According to PBE0-D3(BJ), gaseous V(NtBu)(NMe2)3 has a molecular dipole moment of 0.28 D, a HOMO energy level of -5.79 eV, a calculated E$_{gap}$ (HOMO-LUMO) of 4.82 eV, a ZPE of 978.7 kJ/mol, a molar entropy under standard conditions of pressure, 298 K of 633 J/(mol K) and a strongest infrared absorption peak, harmonic wavenumber of 999 cm^-1. According to ωB97M-V without VV10//ωB97X-D3(BJ), gaseous IrH(CO)4 (name: tetracarbonylhydridoiridium) has a dipole moment μ of 0.76 D. At the PBE0-D3(BJ) level, gaseous La(nPr)3 shows a molecular dipole moment of 1.51 D, a HOMO energy level of -5.48 eV, a calculated E$_{gap}$ (HOMO-LUMO) of 4.70 eV, a ZPE of 714.2 kJ/mol, a molar entropy under standard conditions of pressure, 298 K of 530 J/(mol K) and a strongest infrared absorption peak, harmonic wavenumber of 2620 cm^-1. At the PBE0-D3(BJ) level, gaseous Pd(nacnac)2 (nacnac: N,N'-dimethyl-2,4-pentanediiminato) shows a molecular dipole moment of 0.00 D, a HOMO energy level of -4.60 eV, a calculated E$_{gap}$ (HOMO-LUMO) of 3.95 eV, a ZPE of 1026.9 kJ/mol, a molar entropy under standard conditions of pressure, 298 K of 623 J/(mol K) and a strongest infrared absorption peak, harmonic wavenumber of 1547 cm^-1.